First-principles data

Crystal & Case & Functional & Remark & Result \\
\hline
amorphous In-Ga-O with In:Ga = 1:1 & Ga atom (neighbours O at 1.89, 1.89, 1.93 and 1.97 Å; H at 1.65 Å; nearest metal Ga at 3.00 Å; 1.65 Å from the defect) at interstitial H (charge -1; as H on metal; nearest metals Ga at 1.7 Å, Ga at 2.2 Å, In at 2.3 Å, In at 2.9 Å and Ga at 3.1 Å) & r2SCAN ΔSCF & not checked against measurements; a learned potential made the glass; usually not the lowest form at this charge; includes a lasting rearrangement of the glass; without the cell's charged background, about 0.2 eV higher per unit of positive charge & ΔBE(Ga 2p) relative to the Ga mean in the defect-free film -0.63 eV \\
amorphous In-Zn-O with In:Zn = 2:1 & H atom (neighbours Zn at 1.72 Å (which has 4 O), In at 1.86 Å (4 O); nearest O at 2.73 and 2.84 Å) at an O vacancy holding two H (charge +2; as one H on metal and a hydroxyl; the missing O was bonded to 2 In and 2 Zn; nearest metals In at 2.0 Å, Zn at 2.1 Å, In at 2.7 Å, Zn at 3.3 Å and Zn at 3.4 Å) & LAK on r2SCAN geometries & such values missed their lab check, which had only other elements; a learned potential made the glass & ²H QCC (C_Q) 0.069 MHz; ηQ 0.14 \\